Formula & Space group & System & Theory & Remark & Result \\
\hline
gas-phase reaction Ta(NEtMe)5 + HF → TaF(NEtMe)4 + HNEtMe & - & - & ωB97M-V//PBE0-D3(BJ) & not checked against measurements; the reactants first form a complex; the barrier from the reactants' complex may be much higher & ΔH‡ (298 K), one step, relative to separated reactants -21.0 kJ mol⁻¹; one-step Gibbs free energy barrier at 298 K and 1 bar relative to the separated reactants 30 kJ mol⁻¹; one-step Gibbs free energy barrier at 500 K and 1 bar relative to the separated reactants 64 kJ mol⁻¹; one-step Gibbs free energy barrier at 700 K and 1 bar relative to the separated reactants 98 kJ mol⁻¹ \\
gaseous SiH(OH)3 & - & name: trihydroxysilane & binary-encounter-Bethe (BEB) theory on Hartree-Fock orbitals with an ωB97M-V threshold & not checked against measurements; its ionization threshold is unsure & total cross section for ionization by electron impact at 12 eV 0.0185 Å²; total cross section for ionization by electron impact at 15 eV 0.350 Å²; total cross section for ionization by electron impact at 20 eV 1.72 Å²; total cross section for ionization by electron impact at 30 eV 4.32 Å²; total cross section for ionization by electron impact at 50 eV 6.82 Å²; total cross section for ionization by electron impact at 70 eV 7.68 Å² \\
Sr & Im-3m & r2SCAN structure & LAK & - & ρ₀ × λ, isotropic constant electron mean free path 23.6 ×10⁻¹⁶ Ω m² \\
Ca-doped monoclinic HfO2 (P21/c) with Ca on 6.25% of cation sites and charge-compensating vacancies on 3.12% of O sites & - & in-plane cell vectors of the polar phase's (001) plane scaled by -2% biaxial strain, own orientation of lowest energy, one special quasi-random Hf30Ca2O62 cell & r2SCAN+rVV10 & - & monoclinic angle β 97.8 deg; volume per cation 33.60 Å³; average biaxial film stress σ_f (compressive negative) -9.6 GPa \\
α-quartz SiO2(0001) with 9.7 geminal silanols per nm², then modified (added HF: 0.7 per nm²) & - & recoil ejection of F from the surface, F atom 2.44 Å below the topmost atom, with 1 F-Si bond to the surface, recoil along the outward surface normal, 1.44 nm² cell, 0 K & HSE06 on r2SCAN geometries & not checked against measurements & energy cost of removing a neutral fluorine atom with all atomic positions fixed 6.92 eV \\
O2 adsorbed on Cl-terminated Ge(100)-(2×1) with one Cl per dimer atom & - & molecularly adsorbed at 0.78 per nm² & ωB97M-V//r2SCAN+rVV10 & not checked against measurements; distant slab atoms move, so it may depend on the cell's size; at best metastable, as a reacted form is lower in r2SCAN+rVV10; a bond of the surface opens & adsorption energy (negative if bound) -0.45 eV \\
sinoite (N2OSi2) & - & nitrogen vacancy, net magnetization 1 μB (q = 0), 0 μB (q = -1) & HISS & the same atoms are lower as another defect; such barriers missed their lab check, and real ones can be far lower & classical electron capture barrier at charge 0 from the configuration coordinate diagram 0.80 eV; non-radiative electron-capture barrier by Marcus theory, starting from charge state 0 0.63 eV; Marcus barrier for valence-band hole capture by the -1 charge state 1.46 eV \\
monoclinic indium gallium zinc oxide InGaZnO4 & P2/m, #10 & rhodium substitutional on gallium, Ga and Zn ordered in rows, charge +1, spin 1/2, about Cs symmetry, nucleus: In with 6 O at 2.16 to 2.23 Å, 4.98 Å from the atom with the most spin, mean of 2 alike & r2SCAN on HSE06 geometries & - & C_Q(¹¹⁵In) 180 MHz; atomic spin population (Voronoi partitioning) 0.000 electrons \\
monoclinic HfO2 & - & cobalt substitutional on hafnium & DD-RSH-CAM & less sure for a partly filled d or f shell; this method missed its lab check & (+1/0) donor level above the valence band 1.13 eV; (+1/0) donor level below the conduction band 5.65 eV; (0/−1) acceptor level above the valence band 1.77 eV; (0/−1) acceptor level below the conduction band 5.01 eV; (−1/−2) double acceptor level above the valence band 2.81 eV; (−1/−2) double acceptor level below the conduction band 3.98 eV \\
amorphous In-Ga oxide (In:Ga = 3:1) & - & O atom (neighbours Ga at 1.89 Å (which has 5 O), In at 2.16 Å (5 O), In at 2.22 Å (6 O), In at 2.25 Å (5 O); 3.89 Å from the defect) at an O vacancy (charge +2; the missing O was bonded to 1 In and 2 Ga; nearest metals Ga at 2.1 Å, In at 2.3 Å, Ga at 2.8 Å, In at 3.4 Å and Ga at 3.4 Å) & r2SCAN ΔSCF & not checked against measurements; a learned potential made the glass; includes a lasting rearrangement of the glass; without the cell's charged background, about 0.2 eV higher per unit of positive charge & E_B(O 1s) − ⟨E_B(O 1s, defect-free film)⟩ 0.23 eV \\
isolated Tc⁰–Sb⁰ atom pair & - & unrestricted formalism, lowest electronic state obtained & scalar-relativistic ωB97M-V & unlike r2SCAN's & number of spin-up minus spin-down electrons with the atoms 2.2 Å apart 2; number of spin-up minus spin-down electrons with the atoms 2.4 Å apart 2 \\
monoclinic yttrium aluminum nitride YAl3N4 & Cm, #8 & interstitial boron atom, ordered alloy & DD-RSH-CAM & - & nearest-neighbor B-N distance (charge state +1) 1.27 Å; nearest-neighbor B-N distance (charge state 0) 1.36 Å; nearest-neighbor B-N distance (charge state -1) 1.42 Å; nearest-neighbor B-N distance (charge state -2) 1.44 Å \\
Si & - & substitutional molybdenum impurity, charge -1, spin 1/2, about D2d symmetry, nucleus: Si with 4 Si at 2.35 to 2.36 Å, 7.71 Å from the atom with the most spin, mean of 4 alike & DD-PBE0 on HSE06 geometries & the isotropic part lacks core polarization & isotropic ²⁹Si hyperfine parameter A_iso -2.23 MHz; ²⁹Si anisotropic HFCC A_aniso (A∥ = A_iso + 2A_aniso) -0.14 MHz \\
5-atom Cu cluster on bare bixbyite In2O3(111) & - & lowest-energy isomer identified, without surface reaction & r2SCAN+rVV10 & this method missed its lab check & per-atom dissociation energy of the supported cluster into isolated adatoms 0.17 eV; energy required to detach a single atom from the cluster onto the bare surface as an isolated adatom 0.20 eV; formation energy per metal atom (reference: bulk metal) 1.11 eV; energy released per atom on forming the adsorbed cluster from free gas-phase atoms (positive if exothermic) 3.02 eV \\
an O vacancy near the interface of amorphous ZrO2 on amorphous SiO2 & - & 3.1 Å into the amorphous SiO2 from interface 1, at a site bonded to 2 Si, Fermi level at the VBM of amorphous ZrO2, against O2 molecules & r2SCAN & one site in one model; not checked against measurements & defect formation energy in charge state +2 2.11 eV; defect formation energy in charge state +1 4.55 eV; defect formation energy in charge state 0 6.18 eV \\
tetragonal (P42/nmc) Hf0.5Zr0.5O2 with Lu on 18.8% of the cation sites and compensating vacancies on 4.69% of the O sites & - & stress-free, one quasi-random Hf13Zr13Lu6O61 cell & r2SCAN & not checked against measurements; the tetragonal cell is distorted, and is tetragonal only on average; nearer to cubic than to tetragonal & mean high-frequency relative permittivity 4.71 \\
TiI* → Ti* + I* on Al-terminated Al3Ti(110) & - & - & r2SCAN+rVV10//rev-vdW-DF2 & this method puts whole depositions too far uphill & ΔE_rxn (species adsorbed separately) 0.86 eV \\
Si40O40N18C10H14 model of amorphous SiOCN with 11 at.% hydrogen & - & one NO molecule & transition-state theory on PBE0-D3(BJ) on r2SCAN+rVV10 geometries & not checked against measurements; the glass is a bond-switching model; the search can miss sites where the gas takes an electron or reacts; may hold only below about 10^5 Pa; uncertain by an order of magnitude or more; a real film may be far more permeable; in some cells the top is approximate, as no saddle converged, or the gas only turns or shifts at the saddle & log10 P (P in mol m⁻¹ s⁻¹ Pa⁻¹, dilute gas, 25 °C, median of 5 cells) -25.2 \\
cubic indium antimonide InSb & F-43m, #216 & thallium replacing indium at the intrinsic stacking fault on the (111) plane, net charge 0, measured from its energy on the bulk site & HSE06 on r2SCAN geometries (VASP) & not checked against measurements & segregation energy in a hexagonally stacked layer 0.5 Å from the fault centre towards the cation face 0.000 eV; E_site (hexagonal stacking, 3.3 Å from the fault midplane toward the anion face) -0.004 eV \\
zircon-type HfO4Si & - & phosphorus substitutional on oxygen & HSE06 & - & nearest-neighbor P-O distance (charge state +5) 1.54 Å; P displacement from the ideal lattice site, charge state +5 1.38 Å; nearest-neighbor P-O distance (charge state +3) 1.66 Å; P displacement from the ideal lattice site, charge state +3 1.26 Å; nearest-neighbor P-O distance (charge state +1) 1.74 Å; P displacement from the ideal lattice site, charge state +1 0.71 Å \\
formation of AlF2* and CH3CH(CH2)CH3* from Al(CH3CH(CH2)CH3)F2* on the RuAl(100) surface terminated by aluminum & - & - & rev-vdW-DF2 & this method missed its lab check & activation barrier relative to the adsorbed reactant 1.18 eV; apparent activation energy relative to the gas-phase reactant -1.41 eV \\
bcc Mo(110) / 1 atomic plane of hcp Ru(0001) / bcc Mo(110) junction & - & layers given from bottom to top, coincidence supercell of 14:15:14 surface cells, strain ≤ 1.8%, close-packed directions rotated by 11° then 11° from one crystal to the next & RPBE & the same calculation in r2SCAN missed its lab check; an idealized interface; a layer is distorted or partly rebuilt & Ru/upper Mo interface work of adhesion 4.16 J m⁻² \\
dissociation of I from adsorbed SiI3OC(CH3)(CHC(CH3)(O)), leaving SiI2OC(CH3)(CHC(CH3)(O))* with I* also adsorbed, on the Si-terminated (111) facet of NiSi2 & - & - & harmonic transition-state theory on r2SCAN+rVV10//rev-vdW-DF2 & the same calculation in rev-vdW-DF2 missed its lab check on barriers; a lower, chelated state may have been missed & log10 of the forward rate constant in s⁻¹ at 200 °C 6.2; log10 of the forward rate constant in s⁻¹ at 300 °C 7.4; log10 of the forward rate constant in s⁻¹ at 400 °C 8.3 \\
fcc Cu(111) / D513 Cu2Al3(11-20) junction & - & stack given from the bottom upwards, 20:3 matched surface cells, coherency strain up to 1.6%, azimuthal misorientation 13° between successive crystals' close-packed rows & PBEsol + Landauer transport & the same calculation in r2SCAN missed its lab check on sharp joins of pure metals; an idealized interface & area-specific resistance 1.03 fΩ m²; average reflection probability R for electrons incident from the lower Cu side 61.1 %; average reflection probability of electrons arriving from the overlying Cu2Al3 28.6 %; ballistic Landauer conductance per unit area 0.4342 ×10¹⁵ S/m² \\